Relaxed structures from a DFT study of AlCl3 adsorbed on Al-terminated Al3Ti(110) precovered with 3.6 N(CH3)2 per nm²

They can include metastable forms and reference structures, such as a clean host or a free molecule. Learned potentials proposed many of the starting structures, and made any amorphous part.

A slab (Al67C10Cl3H30N5Ti18), relaxed in rev-vdW-DF2 with the first 48 atoms held:
133
Lattice="10.842 0 0 -2.7105 12.9145 0 0 0 27.5" pbc="T T F"
Al 1.355 2.152 6
Al 4.066 2.152 6
Al 6.776 2.152 6
Al 9.487 2.152 6
Al -1.355 6.457 6
Al 1.355 6.457 6
Al 4.066 6.457 6
Al 6.776 6.457 6
Al -1.355 10.762 6
Al 1.355 10.762 6
Al 4.066 10.762 6
Al 6.776 10.762 6
Al 0 0 7.355
Ti 2.711 0 7.355
Al 5.421 0 7.355
Ti 8.132 0 7.355
Ti 0 4.305 7.355
Al 2.71 4.305 7.355
Ti 5.421 4.305 7.355
Al 8.132 4.305 7.355
Al 0 8.61 7.355
Ti 2.711 8.61 7.355
Al 5.421 8.61 7.355
Ti 8.131 8.61 7.355
Al 1.355 2.152 8.71
Al 4.066 2.152 8.71
Al 6.776 2.152 8.71
Al 9.487 2.152 8.71
Al -1.355 6.457 8.71
Al 1.355 6.457 8.71
Al 4.066 6.457 8.71
Al 6.776 6.457 8.71
Al -1.355 10.762 8.71
Al 1.355 10.762 8.71
Al 4.066 10.762 8.71
Al 6.776 10.762 8.71
Ti 0 0 10.066
Al 2.711 0 10.066
Ti 5.421 0 10.066
Al 8.132 0 10.066
Al 0 4.305 10.066
Ti 2.71 4.305 10.066
Al 5.421 4.305 10.066
Ti 8.132 4.305 10.066
Ti 0 8.61 10.066
Al 2.711 8.61 10.066
Ti 5.421 8.61 10.066
Al 8.131 8.61 10.066
Al 6.775 2.138 11.388
Al 9.487 2.139 11.388
Al 1.368 2.159 11.379
Al 4.054 2.159 11.378
Al -1.351 6.454 11.406
Al 1.35 6.459 11.411
Al 4.076 6.472 11.414
Al 6.768 6.465 11.412
Al -1.37 10.773 11.398
Al 1.374 10.77 11.399
Al 4.062 10.776 11.449
Al 6.778 10.78 11.443
Ti 0.005 4.252 12.696
Ti 5.417 4.264 12.697
Ti 2.714 8.551 12.723
Ti 8.13 8.583 12.692
Ti 0.001 12.889 12.722
Al 0.034 0.023 12.915
Al 5.388 0.022 12.919
Ti 8.131 0.028 12.893
Al 2.712 4.328 12.871
Al 0.003 8.559 12.9
Al 8.131 4.308 13.023
Al 5.419 8.666 12.97
Al 1.385 2.202 14.076
Al 4.039 2.205 14.075
Al 6.725 2.218 14.083
Al 9.536 2.21 14.084
Al 1.357 6.441 14.136
Al 4.073 6.459 14.135
Al 6.802 6.525 14.095
Al 9.452 6.503 14.093
Al -1.324 10.698 14.072
Al 1.321 10.701 14.07
Al 4.042 10.849 14.186
Al 6.804 10.848 14.18
Al 8.124 0.295 15.605
N 2.715 2.346 15.599
N -0.057 6.395 15.587
N 5.476 6.448 15.6
N 2.6 10.713 15.604
N 8.24 10.74 15.607
H -0.085 4.276 15.689
H 5.529 4.329 15.716
H 2.717 4.463 15.849
H 2.826 8.61 15.84
H 2.717 0.267 15.928
H 8.023 8.642 15.871
H -2.198 12.793 15.899
H 2.201 12.763 15.924
H 0.001 8.464 16.035
H 5.407 8.527 16.038
C -0.249 5.142 16.345
C 5.67 5.202 16.369
C 2.719 1.192 16.514
Cl 6.522 1.877 16.488
Cl 9.718 1.879 16.492
C 2.723 3.544 16.455
C 2.7 9.513 16.456
C 8.14 9.555 16.475
C 2.23 11.83 16.494
C -2.238 11.869 16.483
C -0.047 7.498 16.558
C 5.456 7.562 16.563
H 9.566 5.078 16.751
H 6.691 5.154 16.793
H 1.228 11.638 16.92
H -1.243 11.678 16.924
H 1.839 3.539 17.113
H 3.619 3.538 17.096
H 1.785 9.409 17.062
H -1.791 9.465 17.089
H 3.553 9.617 17.147
H 1.827 1.216 17.164
H 3.615 1.217 17.158
H 0.456 5.094 17.192
H 4.952 5.15 17.205
H 0.823 7.407 17.232
H -0.959 7.47 17.179
H 4.583 7.473 17.233
H 6.364 7.544 17.19
H 7.282 9.665 17.158
Cl 5.413 11.805 17.318
H 2.943 11.938 17.323
H 7.881 11.992 17.301

A slab (Al67C10Cl3H30N5Ti18), relaxed in rev-vdW-DF2 with the first 48 atoms held:
133
Lattice="10.842 0 0 -2.7105 12.9145 0 0 0 27.5" pbc="T T F"
Al 1.355 2.152 6
Al 4.066 2.152 6
Al 6.776 2.152 6
Al 9.487 2.152 6
Al -1.355 6.457 6
Al 1.355 6.457 6
Al 4.066 6.457 6
Al 6.776 6.457 6
Al -1.355 10.762 6
Al 1.355 10.762 6
Al 4.066 10.762 6
Al 6.776 10.762 6
Al 0 0 7.355
Ti 2.711 0 7.355
Al 5.421 0 7.355
Ti 8.132 0 7.355
Ti 0 4.305 7.355
Al 2.71 4.305 7.355
Ti 5.421 4.305 7.355
Al 8.132 4.305 7.355
Al 0 8.61 7.355
Ti 2.711 8.61 7.355
Al 5.421 8.61 7.355
Ti 8.131 8.61 7.355
Al 1.355 2.152 8.71
Al 4.066 2.152 8.71
Al 6.776 2.152 8.71
Al 9.487 2.152 8.71
Al -1.355 6.457 8.71
Al 1.355 6.457 8.71
Al 4.066 6.457 8.71
Al 6.776 6.457 8.71
Al -1.355 10.762 8.71
Al 1.355 10.762 8.71
Al 4.066 10.762 8.71
Al 6.776 10.762 8.71
Ti 0 0 10.066
Al 2.711 0 10.066
Ti 5.421 0 10.066
Al 8.132 0 10.066
Al 0 4.305 10.066
Ti 2.71 4.305 10.066
Al 5.421 4.305 10.066
Ti 8.132 4.305 10.066
Ti 0 8.61 10.066
Al 2.711 8.61 10.066
Ti 5.421 8.61 10.066
Al 8.131 8.61 10.066
Al 1.367 10.766 11.348
Al 1.376 2.149 11.415
Al 4.058 2.149 11.382
Al 6.777 2.148 11.396
Al 9.504 2.143 11.376
Al 1.33 6.472 11.401
Al 4.076 6.469 11.395
Al 4.073 10.77 11.405
Al 6.777 10.757 11.35
Al 6.778 6.466 11.492
Al 9.47 6.456 11.495
Al -1.362 10.753 11.453
Ti 0.004 4.265 12.72
Ti 5.414 4.274 12.718
Ti 2.709 8.63 12.732
Ti 0.022 12.837 12.721
Ti 8.14 0.012 12.809
Ti 8.118 8.645 12.75
Al 2.711 4.281 12.902
Al 8.128 4.273 12.918
Al -0.026 8.633 12.902
Al 5.422 8.646 12.9
Al 5.414 0.024 12.97
Al -2.66 12.902 12.968
Al 6.796 10.772 13.938
Al 9.529 2.162 14.005
Al 1.369 10.74 13.952
Al 1.339 2.162 14.107
Al 4.059 2.186 14.054
Al 6.726 2.21 14.106
Al 1.438 6.445 14.053
Al 4.037 6.496 14.059
Al 4.032 10.77 14.12
Al 6.721 6.411 14.361
Al -1.259 6.467 14.367
Al -1.365 10.698 14.462
Al 8.055 0.112 15.499
N 2.732 2.07 15.539
H 0.053 12.869 15.569
N 8.166 6.111 15.704
N 0.326 6.634 15.658
N 5.169 6.717 15.665
H 0.363 8.747 15.803
H 5.446 8.82 15.775
H 8.713 4.048 15.85
H 2.727 4.123 16.005
H 0.28 4.55 16.089
H 5.014 4.66 16.155
H 8.123 8.18 16.167
C 2.751 0.795 16.277
N -1.37 10.653 16.325
C 8.156 4.807 16.418
C 0.61 7.869 16.408
C 4.979 8.012 16.351
Cl 6.49 1.71 16.455
C 2.736 3.159 16.525
H 3.906 8.25 16.465
H 7.384 10.34 16.521
H 7.142 4.422 16.571
C 0.458 5.508 16.601
C 4.91 5.641 16.64
H 0.711 10.957 16.633
Cl 4.323 11.274 16.608
C 8.133 7.213 16.692
H 1.68 7.923 16.687
Cl 9.697 0.866 16.797
H 1.848 0.704 16.904
H 3.65 0.733 16.914
H 1.469 5.499 17.043
H 3.886 5.728 17.049
C 8.279 10.527 17.14
H 1.849 3.087 17.179
H 3.637 3.096 17.161
C -0.228 10.832 17.2
H 7.248 7.146 17.339
H 9.018 7.182 17.346
H 0.018 7.907 17.336
H 8.632 4.905 17.406
H -0.256 5.61 17.435
H 5.433 8.001 17.356
H 5.607 5.697 17.494
H 8.08 11.446 17.723
H 8.366 9.692 17.868
H -0.092 9.963 17.875
H -0.347 11.712 17.861

A slab (Al67C10Cl3H30N5Ti18), relaxed in rev-vdW-DF2 with the first 48 atoms held:
133
Lattice="10.842 0 0 -2.7105 12.9145 0 0 0 27.5" pbc="T T F"
Al 1.355 2.152 6
Al 4.066 2.152 6
Al 6.776 2.152 6
Al 9.487 2.152 6
Al -1.355 6.457 6
Al 1.355 6.457 6
Al 4.066 6.457 6
Al 6.776 6.457 6
Al -1.355 10.762 6
Al 1.355 10.762 6
Al 4.066 10.762 6
Al 6.776 10.762 6
Al 0 0 7.355
Ti 2.711 0 7.355
Al 5.421 0 7.355
Ti 8.132 0 7.355
Ti 0 4.305 7.355
Al 2.71 4.305 7.355
Ti 5.421 4.305 7.355
Al 8.132 4.305 7.355
Al 0 8.61 7.355
Ti 2.711 8.61 7.355
Al 5.421 8.61 7.355
Ti 8.131 8.61 7.355
Al 1.355 2.152 8.71
Al 4.066 2.152 8.71
Al 6.776 2.152 8.71
Al 9.487 2.152 8.71
Al -1.355 6.457 8.71
Al 1.355 6.457 8.71
Al 4.066 6.457 8.71
Al 6.776 6.457 8.71
Al -1.355 10.762 8.71
Al 1.355 10.762 8.71
Al 4.066 10.762 8.71
Al 6.776 10.762 8.71
Ti 0 0 10.066
Al 2.711 0 10.066
Ti 5.421 0 10.066
Al 8.132 0 10.066
Al 0 4.305 10.066
Ti 2.71 4.305 10.066
Al 5.421 4.305 10.066
Ti 8.132 4.305 10.066
Ti 0 8.61 10.066
Al 2.711 8.61 10.066
Ti 5.421 8.61 10.066
Al 8.131 8.61 10.066
Al 1.351 2.157 11.385
Al 4.064 2.17 11.443
Al 6.794 2.155 11.404
Al 9.473 2.151 11.405
Al -1.341 6.457 11.416
Al 1.352 6.456 11.424
Al 4.08 6.465 11.432
Al 6.776 6.465 11.413
Al -1.36 10.772 11.409
Al 1.363 10.769 11.416
Al 4.053 10.764 11.422
Al 6.782 10.767 11.415
Ti 0.009 4.242 12.732
Ti 5.437 4.281 12.729
Ti 8.14 8.6 12.688
Ti -0.006 12.903 12.743
Ti 5.42 12.859 12.699
Ti 2.717 8.549 12.75
Al 5.422 0.011 12.89
Al 0.017 8.604 12.904
Al 5.417 8.627 12.918
Al 8.124 12.902 12.885
Al 2.717 4.301 12.956
Al 8.141 4.312 12.953
Al 1.361 2.123 14.071
Al 6.775 2.131 14.113
Al 9.496 2.128 14.104
Al 4.068 2.159 14.141
Al -1.373 6.545 14.102
Al 6.826 6.569 14.097
Al -1.332 10.769 14.104
Al 1.33 10.789 14.114
Al 1.379 6.43 14.176
Al 4.097 6.395 14.228
Al 4.061 10.823 14.154
Al 6.778 10.795 14.152
N 8.144 2.053 15.593
N -0.037 6.508 15.595
N 5.545 6.584 15.626
N 2.65 10.896 15.617
N 8.186 10.861 15.604
H 0.08 0.058 15.809
H 5.284 0.101 15.848
H -0.287 4.409 15.825
H 5.404 12.847 15.827
H 8.184 4.128 15.949
H 5.877 4.507 15.926
H 0.12 8.597 15.943
H 5.308 8.678 15.919
H 2.726 8.799 15.962
H 8.159 8.769 15.969
C 8.127 0.844 16.444
C -0.31 5.323 16.435
C -2.492 12.076 16.423
Al 3.167 2.955 16.494
C 8.17 3.196 16.523
C 5.926 5.448 16.492
C 0.044 7.658 16.51
C 5.425 7.756 16.508
C 2.673 9.739 16.533
C 8.208 9.715 16.53
C 2.468 12.104 16.45
Cl 2.855 5.149 16.729
H 9.537 5.433 16.9
H 6.957 5.599 16.859
H -1.479 12.118 16.86
H 1.461 12.112 16.906
H 9.019 0.835 17.089
H 7.238 0.864 17.093
Cl 1.203 2.181 17.142
H -0.854 7.696 17.149
H 6.322 7.849 17.142
H -1.71 9.733 17.133
H 9.07 3.145 17.158
H 7.28 3.177 17.175
H 0.434 5.223 17.236
H 0.922 7.553 17.168
H 4.554 7.634 17.175
H 1.765 9.731 17.16
H 3.544 9.804 17.208
H 7.354 9.774 17.227
H 7.62 12.087 17.25
H 3.209 12.125 17.266
H 5.263 5.367 17.363
Cl 4.622 2.347 17.994

A slab (Al67C10Cl3H30N5Ti18), relaxed in rev-vdW-DF2 with the first 48 atoms held:
133
Lattice="10.842 0 0 -2.7105 12.9145 0 0 0 27.5" pbc="T T F"
Al 1.355 2.152 6
Al 4.066 2.152 6
Al 6.776 2.152 6
Al 9.487 2.152 6
Al -1.355 6.457 6
Al 1.355 6.457 6
Al 4.066 6.457 6
Al 6.776 6.457 6
Al -1.355 10.762 6
Al 1.355 10.762 6
Al 4.066 10.762 6
Al 6.776 10.762 6
Al 0 0 7.355
Ti 2.711 0 7.355
Al 5.421 0 7.355
Ti 8.132 0 7.355
Ti 0 4.305 7.355
Al 2.71 4.305 7.355
Ti 5.421 4.305 7.355
Al 8.132 4.305 7.355
Al 0 8.61 7.355
Ti 2.711 8.61 7.355
Al 5.421 8.61 7.355
Ti 8.131 8.61 7.355
Al 1.355 2.152 8.71
Al 4.066 2.152 8.71
Al 6.776 2.152 8.71
Al 9.487 2.152 8.71
Al -1.355 6.457 8.71
Al 1.355 6.457 8.71
Al 4.066 6.457 8.71
Al 6.776 6.457 8.71
Al -1.355 10.762 8.71
Al 1.355 10.762 8.71
Al 4.066 10.762 8.71
Al 6.776 10.762 8.71
Ti 0 0 10.066
Al 2.711 0 10.066
Ti 5.421 0 10.066
Al 8.132 0 10.066
Al 0 4.305 10.066
Ti 2.71 4.305 10.066
Al 5.421 4.305 10.066
Ti 8.132 4.305 10.066
Ti 0 8.61 10.066
Al 2.711 8.61 10.066
Ti 5.421 8.61 10.066
Al 8.131 8.61 10.066
Al 1.368 6.459 11.346
Al 6.779 2.145 11.391
Al 9.492 2.143 11.397
Al 1.369 2.161 11.379
Al 4.057 2.157 11.383
Al -1.353 6.445 11.442
Al 4.081 6.469 11.405
Al 6.763 6.465 11.388
Al -1.377 10.768 11.399
Al 1.367 10.769 11.399
Al 4.058 10.778 11.452
Al 6.774 10.778 11.452
Ti 0.02 4.289 12.725
Ti 5.416 4.263 12.691
Ti 2.708 8.561 12.705
Ti 8.121 8.552 12.716
Ti -0.003 12.901 12.718
Al 2.731 4.305 12.831
Al 0.027 0.029 12.918
Al 5.382 0.034 12.928
Ti 8.128 0.036 12.894
Al 8.129 4.341 13.015
Al -0.018 8.523 13.015
Al 5.416 8.671 12.967
Al 1.394 6.419 13.943
Al -1.314 10.718 14.047
Al 1.365 2.198 14.065
Al 4.014 2.239 14.106
Al 6.721 2.222 14.092
Al 9.54 2.246 14.1
Al 4.064 6.478 14.097
Al 6.769 6.487 14.077
Al 1.312 10.722 14.06
Al 4.029 10.843 14.2
Al 6.797 10.848 14.193
Al -1.337 6.41 14.321
Al 8.14 0.288 15.602
N 2.635 2.395 15.604
N 5.425 6.45 15.583
N 2.569 10.707 15.604
N 8.263 10.684 15.576
H 5.344 4.33 15.722
H 8.042 8.567 15.717
H 2.564 4.519 15.77
H 2.769 8.594 15.785
H 2.725 0.326 15.991
H 5.441 8.539 16.001
H -2.197 12.725 15.971
H 2.21 12.761 15.966
N -1.124 6.273 16.163
H 0.253 7.851 16.293
C 2.448 3.625 16.399
H 8.47 4.585 16.374
C 5.453 5.204 16.381
C 8.26 9.433 16.359
C 2.594 9.475 16.419
Cl 9.759 1.817 16.481
Cl 6.55 1.878 16.495
C 5.442 7.577 16.535
C -2.208 11.769 16.503
C 2.217 11.814 16.515
C 2.675 1.266 16.552
H 1.436 3.643 16.843
H -1.593 9.277 16.822
H 6.399 5.112 16.936
C -0.143 7.025 16.904
H 1.629 9.348 16.941
H -1.197 11.573 16.907
H 1.21 11.636 16.934
C 9.124 5.235 16.976
H 4.627 5.208 17.111
H 1.774 1.261 17.188
H 3.561 1.345 17.207
H 3.184 3.662 17.219
H 0.721 6.398 17.226
H 4.557 7.534 17.192
H 6.34 7.524 17.173
H 3.388 9.549 17.181
H 7.507 9.498 17.162
Cl 5.424 11.746 17.271
H 7.931 11.835 17.345
H 2.93 11.888 17.347
H -0.95 4.583 17.441
H 8.521 5.659 17.81
H -0.571 7.464 17.831

A slab (Al67C10Cl3H30N5Ti18), relaxed in rev-vdW-DF2 with the first 48 atoms held:
133
Lattice="10.842 0 0 -2.7105 12.9145 0 0 0 27.5" pbc="T T F"
Al 1.355 2.152 6
Al 4.066 2.152 6
Al 6.776 2.152 6
Al 9.487 2.152 6
Al -1.355 6.457 6
Al 1.355 6.457 6
Al 4.066 6.457 6
Al 6.776 6.457 6
Al -1.355 10.762 6
Al 1.355 10.762 6
Al 4.066 10.762 6
Al 6.776 10.762 6
Al 0 0 7.355
Ti 2.711 0 7.355
Al 5.421 0 7.355
Ti 8.132 0 7.355
Ti 0 4.305 7.355
Al 2.71 4.305 7.355
Ti 5.421 4.305 7.355
Al 8.132 4.305 7.355
Al 0 8.61 7.355
Ti 2.711 8.61 7.355
Al 5.421 8.61 7.355
Ti 8.131 8.61 7.355
Al 1.355 2.152 8.71
Al 4.066 2.152 8.71
Al 6.776 2.152 8.71
Al 9.487 2.152 8.71
Al -1.355 6.457 8.71
Al 1.355 6.457 8.71
Al 4.066 6.457 8.71
Al 6.776 6.457 8.71
Al -1.355 10.762 8.71
Al 1.355 10.762 8.71
Al 4.066 10.762 8.71
Al 6.776 10.762 8.71
Ti 0 0 10.066
Al 2.711 0 10.066
Ti 5.421 0 10.066
Al 8.132 0 10.066
Al 0 4.305 10.066
Ti 2.71 4.305 10.066
Al 5.421 4.305 10.066
Ti 8.132 4.305 10.066
Ti 0 8.61 10.066
Al 2.711 8.61 10.066
Ti 5.421 8.61 10.066
Al 8.131 8.61 10.066
Al 1.358 2.17 11.444
Al 4.052 2.163 11.398
Al 6.795 2.159 11.399
Al 9.484 2.167 11.45
Al 1.357 6.443 11.388
Al 9.486 6.442 11.387
Al 4.08 6.463 11.378
Al 6.766 6.463 11.378
Al -1.362 10.77 11.412
Al 1.36 10.758 11.406
Al 4.061 10.764 11.411
Al 6.788 10.776 11.415
Ti 5.424 4.279 12.722
Ti 2.718 8.555 12.695
Ti 8.129 8.567 12.697
Ti 0 12.887 12.693
Ti 5.425 12.855 12.724
Ti 0.001 4.332 12.893
Al 2.746 4.327 12.919
Al 8.1 4.327 12.922
Al 5.424 8.63 12.873
Al 2.716 12.863 12.902
Al -0.001 0.056 12.973
Al 0.002 8.612 13.022
Al 4.098 2.089 14.071
Al 6.745 2.09 14.07
Al 1.408 6.513 14.082
Al 4.099 6.505 14.077
Al 6.752 6.51 14.077
Al 9.439 6.521 14.081
Al 4.068 10.741 14.136
Al -1.329 10.827 14.095
Al 1.324 10.806 14.093
Al 6.784 10.762 14.136
Al 1.384 2.242 14.184
Al 9.466 2.243 14.188
N 2.822 2.125 15.609
N 8.025 2.099 15.605
Al -0.003 4.601 15.606
N 5.428 6.646 15.603
N 2.654 10.691 15.589
N 8.189 10.745 15.6
H 2.623 8.573 15.683
H 8.239 8.626 15.708
H 5.547 12.911 15.832
H 2.603 0.027 15.865
H 7.618 4.146 15.932
H 3.236 4.173 15.904
H 5.432 4.566 15.929
H 5.428 8.762 15.855
H 2.712 12.758 16.041
H 8.121 12.823 16.044
C 2.458 9.437 16.343
C 8.38 9.496 16.365
C 2.723 0.936 16.473
C 8.126 0.896 16.452
C 3.19 3.25 16.487
C 7.653 3.211 16.499
C 5.432 5.491 16.516
Cl 1.591 6.172 16.497
Cl 9.235 6.173 16.49
C 5.432 7.843 16.46
C 2.665 11.792 16.563
C 8.17 11.856 16.566
H 1.428 9.373 16.743
H -1.442 9.445 16.791
H 6.652 3.014 16.927
H 4.185 3.055 16.929
H 3.636 0.843 17.083
H 7.209 0.785 17.054
H 8.976 0.999 17.146
H 4.547 7.835 17.116
H 6.326 7.836 17.104
H 1.867 1.044 17.159
H 4.54 5.513 17.166
H 6.329 5.515 17.16
H 3.159 9.383 17.192
H 7.66 9.441 17.199
H 3.536 11.701 17.235
H -1.764 11.836 17.194
H 1.754 11.763 17.184
H 7.297 11.765 17.236
Cl -0.002 3.187 17.313
H 8.365 3.319 17.328
H 2.468 3.374 17.306

A slab (Al67C10Cl3H30N5Ti18), relaxed in rev-vdW-DF2 with the first 48 atoms held:
133
Lattice="10.842 0 0 -2.7105 12.9145 0 0 0 30" pbc="T T F"
Al 1.355 2.152 6
Al 4.066 2.152 6
Al 6.776 2.152 6
Al 9.487 2.152 6
Al -1.355 6.457 6
Al 1.355 6.457 6
Al 4.066 6.457 6
Al 6.776 6.457 6
Al -1.355 10.762 6
Al 1.355 10.762 6
Al 4.066 10.762 6
Al 6.776 10.762 6
Al 0 0 7.355
Ti 2.711 0 7.355
Al 5.421 0 7.355
Ti 8.132 0 7.355
Ti 0 4.305 7.355
Al 2.71 4.305 7.355
Ti 5.421 4.305 7.355
Al 8.132 4.305 7.355
Al 0 8.61 7.355
Ti 2.711 8.61 7.355
Al 5.421 8.61 7.355
Ti 8.131 8.61 7.355
Al 1.355 2.152 8.71
Al 4.066 2.152 8.71
Al 6.776 2.152 8.71
Al 9.487 2.152 8.71
Al -1.355 6.457 8.71
Al 1.355 6.457 8.71
Al 4.066 6.457 8.71
Al 6.776 6.457 8.71
Al -1.355 10.762 8.71
Al 1.355 10.762 8.71
Al 4.066 10.762 8.71
Al 6.776 10.762 8.71
Ti 0 0 10.066
Al 2.711 0 10.066
Ti 5.421 0 10.066
Al 8.132 0 10.066
Al 0 4.305 10.066
Ti 2.71 4.305 10.066
Al 5.421 4.305 10.066
Ti 8.132 4.305 10.066
Ti 0 8.61 10.066
Al 2.711 8.61 10.066
Ti 5.421 8.61 10.066
Al 8.131 8.61 10.066
Al 1.361 2.157 11.427
Al 4.059 2.159 11.418
Al 6.783 2.161 11.42
Al 9.48 2.16 11.43
Al -1.346 6.464 11.424
Al 1.348 6.464 11.417
Al 4.071 6.467 11.414
Al 6.77 6.467 11.422
Al -1.366 10.765 11.407
Al 1.353 10.764 11.398
Al 4.069 10.764 11.399
Al 6.788 10.766 11.407
Ti 0.001 4.271 12.736
Ti 5.422 4.299 12.717
Ti 8.133 8.58 12.71
Ti 0.005 12.868 12.718
Ti 5.418 12.871 12.722
Ti 2.711 8.611 12.759
Al 2.708 4.295 12.93
Al 8.136 4.319 12.947
Al -0.009 8.611 12.88
Al 5.431 8.614 12.876
Al 8.132 12.906 12.921
Al 5.422 0.011 13.015
Al 1.365 10.748 14.041
Al 4.056 10.753 14.044
Al 4.094 2.198 14.115
Al 6.752 2.209 14.12
Al 1.375 6.492 14.119
Al 4.047 6.495 14.116
Al -1.344 10.77 14.118
Al 6.767 10.768 14.119
Al 1.351 2.149 14.156
Al 9.488 2.16 14.161
Al -1.356 6.524 14.16
Al 6.775 6.525 14.16
N 2.762 2.134 15.623
N 8.08 2.169 15.635
N 0.054 6.595 15.634
N 5.362 6.619 15.637
N 8.133 10.816 15.621
H 2.832 0.014 15.802
H 7.999 0.053 15.832
H 5.31 8.735 15.846
H 10.824 0.009 15.912
H 0.009 4.495 15.949
H 0.106 8.709 15.86
H 8.149 8.707 15.91
H 2.703 4.221 15.987
H 8.139 4.265 15.976
H 5.401 4.525 15.971
C 2.914 0.91 16.435
C 7.931 0.954 16.459
C 2.747 3.277 16.548
C 8.095 3.325 16.547
C 0.048 5.427 16.535
C 5.364 5.461 16.549
C 0.194 7.8 16.472
C 5.227 7.83 16.464
C 8.142 9.634 16.505
C 8.119 11.995 16.503
H 3.904 0.894 16.931
H 6.948 0.949 16.97
H 1.186 7.814 16.964
H 4.24 7.849 16.966
H 2.139 0.873 17.22
H 8.717 0.918 17.234
H 1.871 3.218 17.22
H 3.656 3.276 17.176
H 7.186 3.333 17.175
H 8.97 3.273 17.22
H 0.959 5.42 17.161
H -0.825 5.465 17.211
H 4.45 5.462 17.171
H 6.236 5.503 17.225
H 6.014 7.854 17.238
H 7.253 9.642 17.157
H -1.81 9.652 17.157
H -1.834 11.991 17.158
H 7.225 11.976 17.15
H -0.581 7.815 17.257
Cl 8.168 6.81 19.342
Cl 6.322 9.811 20.097
Al 6.808 7.838 20.546
Cl 5.952 6.891 22.188
